First-principles data

rev-vdW-DF2 gives the reaction Mo((CH3)3CN)2(CH3NCH2)(N(CH3)2)* → Mo((CH3)3CN)2(N(CH3)2)* + CH3NCH2* on Mo(110) (remark: the barrier may be too low, as DFT didn't follow the whole path) a Mo–N distance in the transition state, breaking bond of 2.76 Å, a magnitude of the TS imaginary frequency with the slab atoms held fixed of 134 cm^-1, a q_Bader(ads) at the TS of -1.95 e and a ΔE_ZPE‡ for the forward reaction of 0.01 eV. rev-vdW-DF2 predicts that the transfer of one nitrogen atom from adsorbed MoNF5 to the Mo/N-terminated β-Mo2N(001) surface to leave adsorbed MoF5 has a Mo–N distance in the transition state, breaking bond of 2.46 Å, a magnitude of the TS imaginary frequency with the slab atoms held fixed of 65 cm^-1, a q_Bader(ads) at the TS of -2.42 e and a ΔE_ZPE‡ for the forward reaction of -0.02 eV.